Calculated properties

HSE06 ΔSCF on r2SCAN+rVV10 geometries run on hydroxylated α-Al2O3(0001) surface with 15.3 bridging OH groups per nm², Zr atom (in C7H11NZr; bonded to N and 5 C, and to 3 O of the surface) of the adsorbed product of the step O-H* + O-Zr(C5H5)(NMe2)2* → (O)2Zr(C5H5)(NMe2)* + HNMe2 (earlier: ZrCp(NMe2)3 binds at O-H and loses NMe2 as HNMe2), coverage 0.73 per nm² (remark: not checked against measurements; the product may have lower forms; less sure for a transition metal in a compound) finished: ΔBE Zr 3d5/2 vs. isolated ZrCp(NMe2)3 molecule (Zr bonded to 3 N and 5 C) = 0.09 eV
r2SCAN ΔSCF on r2SCAN+rVV10 geometries run on hydroxylated monoclinic ZrO2(-111) surface (4.5 bridging OH/nm²), surface Zr atom (bonded to 6 O; 1.9 Å below the adsorbate-free surface's top heavy atom) beside reacted Ta(NMe2)5 (turned into C10H31N5Ta (with H from the slab, on O)), coverage 0.75 per nm² (remark: its lab check passed, but had no case like this; other products may be lower; less sure for a transition metal in a compound) finished: Zr 3d5/2 binding energy shift relative to the substrate peak = 0.00 eV, initial-state contribution to the substrate-referenced zirconium 3d5/2 binding-energy shift = -0.03 eV, Zr 3d5/2 XPS shift due to final-state effects, measured from the substrate's own peak = 0.03 eV
HSE06 ΔSCF on r2SCAN+rVV10 geometries run on InGaZnO4 (amorphous, 6.9 surface OH per nm²), Zr atom (in C7H12NOZr; bonded to O, N and 5 C, and to 2 O of the surface) of the adsorbed product of the step O-Zr(C5H5)(NMe2)2* + H2O → O-Zr(C5H5)(NMe2)(OH)* + HNMe2 (earlier: ZrCp(NMe2)3 binds at O-H and loses NMe2 as HNMe2), coverage 0.86 per nm² (remark: not checked against measurements; one small patch, and a learned potential made the glass; the surface is metastable, as it has a lower form; the product may have lower forms; less sure for a transition metal in a compound) finished: ΔBE Zr 3d5/2 vs. isolated ZrCp(NMe2)3 molecule (Zr bonded to 3 N and 5 C) = 0.58 eV